r²SCAN gives BaKO₆PoSc (P4/nmm) an average volume per atom of 14.2 Å^3/atom.
r²SCAN predicts that Ag₂₄Ca₇F₄₈Li (Cm) has an average volume per atom of 15.3 Å^3/atom.
GGA-PBEsol gives Ag₇Cd₈K₂ (P3̄) an average volume per atom of 25.9 Å^3/atom.
r2SCAN+U predicts that Co2Ga4O9 (P-3c1) has an average volume per atom of 9.3 Å^3/atom.
r²SCAN gives Na₂O₃Zr (Fddd) an average volume per atom of 12.3 Å^3/atom.
r2SCAN+rVV10 predicts that Be₈Se₉ (Cm) has an average volume per atom of 17.9 Å^3/atom.
r2SCAN+rVV10 predicts that GaN₃PbSr₅ (Pnma) has an average volume per atom of 23.3 Å^3/atom.
r²SCAN gives CaLu14W8TcO48 (P1) an average volume per atom of 11.9 Å^3/atom.
r²SCAN gives MgNSc₃ (Pm3̄m) an average volume per atom of 18.4 Å^3/atom.
r²SCAN gives LiZr2Zn3 (R-3m) an average volume per atom of 16.8 Å^3/atom.
r²SCAN predicts that LiSc₄Zn₃ (I4/mmm) has an average volume per atom of 18.9 Å^3/atom.
r2SCAN+rVV10 predicts that AgCuMg₄Rh₂Sb₄ (Pc) has an average volume per atom of 20.3 Å^3/atom.